Calculated properties

formula & case & theory & remark & result \\
\hline
Si3H8* + Br* → SiH3SiH2SiH2* + HBr* on the Si-terminated (10-11) surface of hexagonal MoSi2 & - & harmonic transition-state theory on RPBE//rev-vdW-DF2 & the surface itself rearranges & log10 of the forward rate constant in s⁻¹ at 200 °C, per site at unit coverages -6.8; log10 of the forward rate constant in s⁻¹ at 300 °C, per site at unit coverages -3.5; log10 of the forward rate constant in s⁻¹ at 400 °C, per site at unit coverages -1.1 \\
reaction MoO2(acac)2* → MoO2(acac)* + acac* on Mo(110) precovered with 14.3 Al per nm² & 1.75 nm² cell, acac: acetylacetonate & harmonic transition-state theory on RPBE//rev-vdW-DF2 & the barrier may be too high, as the path starts above the reactants' lowest state; a lower path, on which other bonds change too, may exist; only an estimate, as no saddle converged; may be too fast, as any rise to the separated fragments isn't counted; further bonds break past the saddle & log10 k_fwd (s⁻¹) at 200 °C 1.1; log10 k_fwd (s⁻¹) at 300 °C 3.4; log10 k_fwd (s⁻¹) at 400 °C 5.0; reactive sticking coefficient at 300 °C (log10) -0.3 \\
reaction Rh(C2H4)(acac)* → Rh(acac)* + C2H4* on Rh(100) & acac: acetylacetonate & harmonic transition-state theory on optB88-vdW//rev-vdW-DF2 & the same calculation in rev-vdW-DF2 missed its lab check on barriers & log10 k_fwd (s⁻¹) at 200 °C 6.6; log10 k_fwd (s⁻¹) at 300 °C 7.7; log10 k_fwd (s⁻¹) at 400 °C 8.4; log10 of the reverse reaction rate per site in s⁻¹ at unit coverages and 300 °C 8.8 \\
reaction Ir(EtCp)(chd)* → Ir(cyclo[C(CHCH3)CHCHCHCH])(chd)* + H* on Ir(211) & chd: 1,3-cyclohexadiene & harmonic transition-state theory on optB88-vdW//rev-vdW-DF2 & the same calculation in rev-vdW-DF2 missed its lab check on barriers; an adsorbate's ring lies on the surface, and has nearly left its metal; the saddle is mainly another motion than the bond's breaking & log10 k_fwd (s⁻¹) at 200 °C 8.7; log10 k_fwd (s⁻¹) at 300 °C 9.3; log10 k_fwd (s⁻¹) at 400 °C 9.8; log10 of the reverse reaction rate per site in s⁻¹ at unit coverages and 300 °C -2.5 \\
the reaction Ni(iPr-amd)* + H* → Ni* + HiPr-amd* on Ni/Si-terminated NiSi(010) (axes b < a < c) & HiPr-amd: N,N'-diisopropylacetamidine, iPr-amd: N,N'-diisopropylacetamidinate & harmonic transition-state theory on r2SCAN+rVV10//rev-vdW-DF2 & the same calculation in rev-vdW-DF2 missed its lab check on barriers & log10 of the forward rate constant in s⁻¹ at 200 °C, per site at unit coverages -4.1; log10 of the forward rate constant in s⁻¹ at 300 °C, per site at unit coverages -1.1; log10 of the forward rate constant in s⁻¹ at 400 °C, per site at unit coverages 1.1; log10 of the reverse reaction rate per site in s⁻¹ at unit coverages and 300 °C 3.6 \\